[rev-vdW-DF2] alpha-cristobalite SiO₂ (101) surface carrying 4.9 × 10¹⁴ single silanols/cm², band of the rock of CH3 bonded to N (the highest in wavenumber of 3 such; 3 modes per cell) at the reacting site after the step Zr-O-H* + Hf(NMe2)4 → Zr-O-Hf(NMe2)3* + HNMe2 (earlier: ZrCl4 binds at O-H and loses Cl as HCl, then H2O replaces the grafted group's Cl with OH, releasing HCl (three times)), supercell cross-section 1.6 nm² (remark: not checked against measurements; the product may have lower forms): integrated IR absorption intensity per cell, polarised along the surface normal = 35 km/mol